Calculated properties

## Ni2AuCu (space group I-4m2), neutral vacancy on the Ni sublattice (site 1 of 2), supercell size: 32 atoms
r2SCAN results
mean density of states in a window of roughly ±0.4 eV centred on EF: 0.843 states/eV per atom
spin polarisation near the Fermi level: -61.23 %
total magnetization of the cell: 9.058 Bohr magnetons
largest atomic spin magnetic moment: 0.729 Bohr magnetons

## TiCo2Al5 (space group I4/mmm), Ru substituting for Co, 1 of 8 replaced
r2SCAN+rVV10 results
mean density of states in a window of roughly ±0.4 eV centred on EF: 0.452 states/eV per atom

## LaFeCoB2 (space group I-4m2), neutral Fe-on-Co antisite, 25-atom cell
PBEsol results
mean density of states in a window of roughly ±0.4 eV centred on EF: 0.742 states/eV per atom

## ordered Ta0.625Nb0.375C (space group P4/mmm), Pb substituting for Ta (site 2 of 2), 1 of 10 replaced
HSE06 results
mean density of states in a window of roughly ±0.4 eV centred on EF: 0.276 states/eV per atom

## Sc3In2Al (space group P4/mmm), neutral antisite Sc on the In sublattice, supercell size: 24 atoms
HSE12 results
mean density of states in a window of roughly ±0.4 eV centred on EF: 0.516 states/eV per atom

## HfZrTiTeSe5 (space group Cm)
LDA results
mean density of states in a window of roughly ±0.4 eV centred on EF: 0.308 states/eV per atom

## Rh7Co2 (space group P-31m), neutral vacancy on the Co sublattice, supercell size: 27 atoms
HSE06 results
remark: not the ground state
mean density of states in a window of roughly ±0.4 eV centred on EF: 0.770 states/eV per atom
spin polarisation near the Fermi level: -12.09 %
total magnetization of the cell: 26.55 Bohr magnetons
largest atomic spin magnetic moment: 2.491 Bohr magnetons

## Y2Sc2O (space group P4/mmm)
PBEsol results
mean density of states in a window of roughly ±0.4 eV centred on EF: 1.099 states/eV per atom

## La3YAu4Ge4 (space group C2/m)
r2SCAN results
mean density of states in a window of roughly ±0.4 eV centred on EF: 0.406 states/eV per atom
mixing energy relative to LaAuGe and YAuGe in the P63/mmc structure: 4.462 meV/atom

## CuZnRhO4 (space group Imma), neutral antisite Zn on the Rh sublattice, supercell size: 28 atoms
r2SCAN results
mean density of states in a window of roughly ±0.4 eV centred on EF: 0.628 states/eV per atom

## Fe7Pt3Ni2 (space group P2/m), neutral vacancy on the Fe sublattice (site 2 of 5), supercell size: 24 atoms
HISS results
remark: doubtful: the cells may be in different spin or electronic states, so their differences needn't come from the stated change
mean density of states in a window of roughly ±0.4 eV centred on EF: 0.269 states/eV per atom
spin polarisation near the Fermi level: -42.10 %
total magnetization of the cell: 46.82 Bohr magnetons
largest atomic spin magnetic moment: 3.493 Bohr magnetons

## Y2PtSi3 (space group P6/mmm), As substituting for Si, 1 in 12
r2SCAN results
mean density of states in a window of roughly ±0.4 eV centred on EF: 0.299 states/eV per atom